Computed values

rhombohedral NdAlO₃, Hᵢ center by r²SCAN (remark: may include the filling of a band) -> single-atom hydrogen binding energy in the host -3.60 eV